Calculated properties

Ga2AlCrO6 (R3), at 600 K by r2SCAN+U -> a-axis lattice thermal conductivity 6.7 W/(m·K), b-axis lattice thermal conductivity 6.7 W/(m·K), lattice thermal conductivity κ_l in the c direction 7.5 W/(m·K)
Ba6Ni5O15 (R32), at 300 K by r2SCAN+U -> lattice contribution to the thermal conductivity 2.1 W/(m·K), lattice contribution to thermal conductivity in the isotopically pure limit 2.1 W/(m·K), κ_L at 100 nm grain size 1.6 W/(m·K), lattice thermal diffusivity (D_lat) 0.88 mm²/s, ρc_v 2.36 MJ/(m³ K), anharmonic phonon linewidth as a percentage of phonon frequency (weighted by heat capacity) 6.6
rhombohedral sodium strontium bismuth oxide (NaSr3BiO6) (No. 167), at T = 300 K by r2SCAN -> lattice contribution to the thermal conductivity 3.6 W/(m·K), lattice contribution to thermal conductivity in the isotopically pure limit 3.6 W/(m·K), κ_L at 100 nm grain size 2.6 W/(m·K), lattice thermal diffusivity (D_lat) 1.6 mm²/s, ρc_v 2.32 MJ/(m³ K), anharmonic phonon linewidth as a percentage of phonon frequency (weighted by heat capacity) 2.9
orthorhombic SiNF (No. 31), at T = 300 K by r2SCAN+rVV10 -> lattice contribution to the thermal conductivity 31 W/(m·K), lattice contribution to thermal conductivity in the isotopically pure limit 32 W/(m·K), κ_L at 100 nm grain size 22 W/(m·K), lattice thermal diffusivity (D_lat) 14 mm²/s, ρc_v 2.23 MJ/(m³ K), anharmonic phonon linewidth as a percentage of phonon frequency (weighted by heat capacity) 0.82
cubic Mn2Sb2O7 (No. 227), at T = 300 K by r2SCAN+U -> lattice contribution to the thermal conductivity 2.5 W/(m·K), lattice contribution to thermal conductivity in the isotopically pure limit 2.5 W/(m·K), κ_L at 100 nm grain size 2.1 W/(m·K), lattice thermal diffusivity (D_lat) 0.95 mm²/s, ρc_v 2.67 MJ/(m³ K), anharmonic phonon linewidth as a percentage of phonon frequency (weighted by heat capacity) 6.0
BaFe2(P2O7)2 (P-1), at 300 K by r2SCAN+U -> lattice contribution to the thermal conductivity 3.1 W/(m·K), lattice contribution to thermal conductivity in the isotopically pure limit 3.1 W/(m·K), κ_L at 100 nm grain size 2.3 W/(m·K), lattice thermal diffusivity (D_lat) 1.6 mm²/s, ρc_v 1.99 MJ/(m³ K), anharmonic phonon linewidth as a percentage of phonon frequency (weighted by heat capacity) 1.6
monoclinic Sr2Ga2SiO7 (No. 4), at T = 600 K by r2SCAN -> lattice contribution to the thermal conductivity 1.5 W/(m·K), lattice contribution to thermal conductivity in the isotopically pure limit 1.5 W/(m·K), κ_L at 100 nm grain size 1.3 W/(m·K), lattice thermal diffusivity (D_lat) 0.56 mm²/s, ρc_v 2.67 MJ/(m³ K), anharmonic phonon linewidth as a percentage of phonon frequency (weighted by heat capacity) 5.6
MnTaO4 (P-1), at 600 K by r2SCAN+U -> lattice contribution to the thermal conductivity 4.2 W/(m·K), lattice contribution to thermal conductivity in the isotopically pure limit 4.2 W/(m·K), κ_L at 100 nm grain size 3.3 W/(m·K), lattice thermal diffusivity (D_lat) 1.2 mm²/s, ρc_v 3.44 MJ/(m³ K), anharmonic phonon linewidth as a percentage of phonon frequency (weighted by heat capacity) 3.7
AlVW2O8 (P2/c), at 300 K by r2SCAN+U -> lattice contribution to the thermal conductivity 11 W/(m·K), lattice contribution to thermal conductivity in the isotopically pure limit 11 W/(m·K), κ_L at 100 nm grain size 6.3 W/(m·K), lattice thermal diffusivity (D_lat) 3.9 mm²/s, ρc_v 2.87 MJ/(m³ K), anharmonic phonon linewidth as a percentage of phonon frequency (weighted by heat capacity) 1.2
orthorhombic perovskite NaSbO3, at T = 600 K by r2SCAN -> a-axis lattice thermal conductivity 4.0 W/(m·K), b-axis lattice thermal conductivity 4.1 W/(m·K), lattice thermal conductivity κ_l in the c direction 4.5 W/(m·K)
trigonal calcium tantalum oxide (Ca4Ta2O9) (No. 165), at T = 300 K by r2SCAN -> lattice contribution to the thermal conductivity 4.9 W/(m·K), lattice contribution to thermal conductivity in the isotopically pure limit 4.9 W/(m·K), κ_L at 100 nm grain size 3.3 W/(m·K), lattice thermal diffusivity (D_lat) 2.0 mm²/s, ρc_v 2.40 MJ/(m³ K), anharmonic phonon linewidth as a percentage of phonon frequency (weighted by heat capacity) 2.0
cubic Ge3P4 (No. 215), at T = 300 K by r2SCAN -> lattice contribution to the thermal conductivity 25 W/(m·K), lattice contribution to thermal conductivity in the isotopically pure limit 30 W/(m·K), κ_L at 100 nm grain size 12 W/(m·K), lattice thermal diffusivity (D_lat) 14 mm²/s, ρc_v 1.79 MJ/(m³ K), anharmonic phonon linewidth as a percentage of phonon frequency (weighted by heat capacity) 0.28